With DFT-r2SCAN, we obtain for Sc2CuAg (space group Fm-3m) a formation energy of -0.24 eV/atom.
With DFT-r2SCAN, we obtain for Pb2PdO6 (space group Pnnm) a formation energy of -0.79 eV/atom.
Calculations on ScRhIr2B (space group P4/mmm) with DFT-r2SCAN yield a formation energy of -0.75 eV/atom.
With DFT-r2SCAN, we obtain for ZrNi2Ge3 (space group I4/mmm) a formation energy of -0.49 eV/atom.
With DFT-r2SCAN, we obtain for LaFeCoAs2 (space group I-4m2) a formation energy of -0.70 eV/atom.
Calculations on Ti6Ni5Cu (space group P-1) with DFT-r2SCAN yield a formation energy of -0.32 eV/atom.
With r2SCAN+rVV10, we obtain for WMo3Te2Se6 (space group P-6m2) a formation energy of -0.56 eV/atom.
Calculations on NpZrN2Te (space group P21/m) with DFT-r2SCAN yield a formation energy of -1.66 eV/atom.
Calculations on Cs2Rb4Be2O5 (space group C2/m) with DFT-r2SCAN yield a formation energy of -1.76 eV/atom.
With r2SCAN+rVV10, we obtain for C12H9GdN2O8 (space group Cc) a formation energy of -0.77 eV/atom.
Calculations on Ni3Rh (space group C2/m) with DFT-r2SCAN yield a formation energy of 0.01 eV/atom.
With DFT-r2SCAN, we obtain for YBC (space group C2/m) a formation energy of -0.58 eV/atom.
With DFT-r2SCAN, we obtain for Sr3MgPd8 (space group R3m) a formation energy of -0.58 eV/atom.
Calculations on LiPbLaCl6 (space group P-31c) with r2SCAN+rVV10 yield a formation energy of -2.15 eV/atom.
With DFT-r2SCAN, we obtain for Y3Pd2Si4 (space group C2/m) a formation energy of -0.97 eV/atom.
With r2SCAN+rVV10, we obtain for K2MgCdSb2 (space group P-4m2) a formation energy of -0.63 eV/atom.
With DFT-r2SCAN, we obtain for Ba5Gd8Zn4O21 (space group I4/m) a formation energy of -3.08 eV/atom.
Calculations on TlLa2SbO7 (space group Imma) with DFT-r2SCAN yield a formation energy of -2.48 eV/atom.
Calculations on La2GaGe (space group P21/m) with DFT-r2SCAN yield a formation energy of -0.86 eV/atom.
Calculations on Au2B2Se3S (space group C2) with DFT-r2SCAN yield a formation energy of -0.01 eV/atom.
With DFT-r2SCAN, we obtain for Mg6RhPd2 (space group P-3m1) a formation energy of -0.44 eV/atom.
With DFT-r2SCAN, we obtain for AgBSe2 (space group P21) a formation energy of -0.10 eV/atom.
Calculations on Na2U2VS6 (space group C2/m) with DFT-r2SCAN yield a formation energy of -1.64 eV/atom.
With DFT-r2SCAN, we obtain for Zr7Co2Au2 (space group Imm2) a formation energy of -0.29 eV/atom.